We ran DFT (PBEsol) on orthorhombic Cs2AuP in Cmcm, No. 63 and found that its formation energy is -0.47 eV/atom. We ran r2SCAN+D3(BJ) on monoclinic InAl2Se3 in C2/m, No. 12 and found that its formation energy is -0.74 eV/atom. When tetragonal Sr2Sc2O5 in P4/mmm, No. 123 is calculated with DFT (r2SCAN), the formation energy is -3.42 eV/atom. We ran vdW-DF3-opt2 on KAgCdSeS in P-1 (remark: doubtful: it includes the strain energy of another functional's geometry) and found that its formation energy is -0.68 eV/atom. We ran rVV10 on monoclinic Pb4S3O in Pm, No. 6 and found that its formation energy is -0.73 eV/atom. We ran vdW-DF-cx on rhombohedral MnPtBr6 in R-3, No. 148 (remark: not the ground state; doubtful: it includes the strain energy of another functional's geometry) and found that its formation energy is -0.63 eV/atom. We ran WC on orthorhombic ZrAuCu2 in Pmm2, No. 25 and found that its formation energy is -0.22 eV/atom. When tetragonal SrAg2S2 in I4/mmm, No. 139 is calculated with hybrid DFT (HSE06), the formation energy is -0.89 eV/atom. When CrGaNb2O8 in C2/m is calculated with DFT (PBEsol), the formation energy is -2.27 eV/atom. We ran vdW-DF3-opt1 on trigonal SnReS3Se in P3m1, No. 156 and found that its formation energy is -0.24 eV/atom. We ran PET-MAD-S 1.6 (machine-learned potential) on tetragonal Hg2SnGeAs4 in I-4, No. 82 and found that its formation energy is -0.02 eV/atom. When TaZrMo2P4 in Amm2 is calculated with PET-OMat-S (machine-learned potential), the formation energy is -0.82 eV/atom. When tetragonal TiIrPt2 in P4/mmm, No. 123 is calculated with DFT (PBEsol), the formation energy is -0.83 eV/atom. We ran r2SCAN+SOC on trigonal Ta2Zr4C3 in P3m1, No. 156 and found that its formation energy is -0.67 eV/atom. We ran DFT (PBEsol) on K2HfF4Cl2 in C2/m and found that its formation energy is -2.95 eV/atom. When KNaAu2S2 in Amm2 is calculated with hybrid DFT (HSE06), the formation energy is -0.75 eV/atom. We ran BLYP on tetragonal Ba2MgTe2Cl2 in I4/mmm, No. 139 and found that its formation energy is -1.80 eV/atom. We ran rev-vdW-DF2 on Rb2GeClBr3 in Immm and found that its formation energy is -1.58 eV/atom. We ran PBEsol+D3(BJ) on rhombohedral InGa3P2As2 in R3m, No. 160 (remark: doubtful: it includes the strain energy of another functional's geometry) and found that its formation energy is -0.23 eV/atom. When rhombohedral PbGe3Si2N8 in R3m, No. 160 is calculated with DFT (PBEsol), the formation energy is -0.16 eV/atom. We ran hybrid DFT (HSE06) on monoclinic Y4AlGaSi4 in C2/m, No. 12 and found that its formation energy is -0.80 eV/atom. We ran rev-vdW-DF2 on orthorhombic Hf4Nb4ZnIn in Cmmm, No. 65 and found that its formation energy is -0.11 eV/atom. When rhombohedral ordered Mo1.5W1.5Pt in R32, No. 155 is calculated with DFT (r2SCAN), the formation energy is -0.04 eV/atom. When trigonal In2Al2AsBi3 in P3m1, No. 156 is calculated with DFT (PBEsol), the formation energy is 0.03 eV/atom. We ran DFT-LDA on orthorhombic TaAl2 in Cmcm, No. 63 (remark: doubtful: it includes the strain energy of another functional's geometry) and found that its formation energy is -0.25 eV/atom. When monoclinic La2AlInO6 in P2_1/c, No. 14 is calculated with r2SCAN+rVV10, the formation energy is -3.24 eV/atom. We ran DFT-LDA on cubic RuIr3 in Pm-3m, No. 221 (remark: doubtful: it includes the strain energy of another functional's geometry) and found that its formation energy is -0.02 eV/atom. We ran PET-MAD-S 1.6 (machine-learned potential) on tetragonal TiAgGa in P4/nmm, No. 129 and found that its formation energy is -0.17 eV/atom. We ran PET-OMAD-S (machine-learned potential) on orthorhombic RuB2 and found that its formation energy is -0.32 eV/atom. We ran DFT (PBEsol) on monoclinic Ca2Zn3Al in Cm, No. 8 and found that its formation energy is -0.29 eV/atom. When orthorhombic MgCd2Ti3Ru3Ir3 in Imm2, No. 44 is calculated with optB88-vdW (remark: doubtful: it includes the strain energy of another functional's geometry), the formation energy is -0.40 eV/atom. We ran MACE-MPA-0 (machine-learned potential) on monoclinic BaSrPtI in P2_1/m, No. 11 and found that its formation energy is -1.17 eV/atom.